Simulation summary

Q: What does HISS give for a (112̄0)-oriented surface of CsNiBr₃ (cesium nickel bromide) (P6₃/mmc, #194) (t_film = 11.1 Å)?
A: The ionization energy is 7.1 eV.

Q: What does r2SCAN+SOC give for Nb₂Te (niobium telluride) (C2/m, #12)?
A: The density of states within about 0.4 eV of the Fermi level is 0.576 states/eV per atom.